Computed values

formula	space group	case	theory	remark	result
Ag2PtNi	P3m1, no. 156	-	PBE	-	calculated band gap 0.00 eV
NbTiIr4	F-43m, no. 216	-	PBEsol	-	atomic volume 15.7 Å³ per atom
Nb3ZrO8	Cmmm, no. 65	-	PBEsol	-	formation enthalpy -2.72 eV atom⁻¹
Zn4S2SeTe	P3m1, no. 156	-	PBE+D3	doubtful: it includes the strain energy of another functional's geometry	formation enthalpy -0.66 eV atom⁻¹
alpha-SnCN2H5I3	Amm2, no. 38	-	PBEsol+D3(BJ)	-	calculated band gap 0.73 eV
Cu2SnSiO4	P-3m1, no. 164	-	PBE	-	formation enthalpy -0.87 eV atom⁻¹
Bi2ScSbTe6	-	2D slab	HSE06	-	calculated direct band gap 1.696 eV
Sc5SbSe4Te5	Cm	-	revPBE	-	harmonic average of the effective mass of holes over crystal directions 0.394 m₀